First-principles data

crystal & space group & theory & result \\
\hline
CuS$_{2}$Ti & R3m & r2SCAN & bulk modulus 87 GPa \\
Bi$_{7}$O$_{32}$SrV$_{8}$ & P1 & HSE06 & calculated band gap with spin-orbit coupling 1.17 eV \\